Compound & Symmetry & Case & Functional & Remark & Result \\
\hline
In4NiPd & No. 123 & in the PdAuIn4 lattice & PBEsol+DMFT & - & largest local d moment surviving at long times in the paramagnet 0.048 μ_B; largest instantaneous d-shell magnetic moment 0.964 μ_B; mass enhancement factor 1.127 \\
InCuPd2 & No. 123 & - & PBEsol+DMFT & - & largest local d moment surviving at long times in the paramagnet 0.000 μ_B; largest instantaneous d-shell magnetic moment 0.652 μ_B; mass enhancement factor 1.011 \\
RhLiSe2 & No. 166 & - & PBEsol+DMFT & - & largest local d moment surviving at long times in the paramagnet 0.000 μ_B; largest instantaneous d-shell magnetic moment 1.162 μ_B \\
Ni2ZnLu2 & No. 71 & - & PBEsol+DMFT & - & largest local d moment surviving at long times in the paramagnet 0.037 μ_B; largest instantaneous d-shell magnetic moment 0.994 μ_B; mass enhancement factor 1.099 \\
W3Cr3Ge2 & No. 155 & - & PBEsol+DMFT & - & largest local d moment surviving at long times in the paramagnet 0.232 μ_B; largest instantaneous d-shell magnetic moment 1.949 μ_B; mass enhancement factor 1.225 \\
VCo & No. 221 & +1% [110] uniaxial strain & PBEsol+DMFT & - & largest local d moment surviving at long times in the paramagnet 0.742 μ_B; largest instantaneous d-shell magnetic moment 1.960 μ_B; mass enhancement factor 2.056 \\
Co4LiGaGe2 & P4/mmm & - & PBEsol+DMFT & - & largest local d moment surviving at long times in the paramagnet 0.192 μ_B; largest instantaneous d-shell magnetic moment 1.363 μ_B; mass enhancement factor 1.471 \\
δ-Ni2Al3 & No. 164 & - & PBEsol+DMFT & - & largest local d moment surviving at long times in the paramagnet 0.020 μ_B; largest instantaneous d-shell magnetic moment 0.937 μ_B; mass enhancement factor 1.101 \\
Ni5MgBaP2 & No. 123 & +1% [110] uniaxial strain & PBEsol+DMFT & - & largest local d moment surviving at long times in the paramagnet 0.098 μ_B; largest instantaneous d-shell magnetic moment 0.973 μ_B; mass enhancement factor 1.370 \\
Na2MnS2 & Ibam & - & PBEsol+DMFT & not the ground state & largest local d moment surviving at long times in the paramagnet 4.673 μ_B; largest instantaneous d-shell magnetic moment 4.707 μ_B \\
Ni2YP2 & No. 70 & - & PBEsol+DMFT & - & largest local d moment surviving at long times in the paramagnet 0.032 μ_B; largest instantaneous d-shell magnetic moment 0.978 μ_B; mass enhancement factor 1.119 \\
BeCu4S5 & R3m & -1% biaxial strain in the (11-20) plane & PBEsol+DMFT & - & largest local d moment surviving at long times in the paramagnet 0.031 μ_B; largest instantaneous d-shell magnetic moment 0.561 μ_B; mass enhancement factor 1.037 \\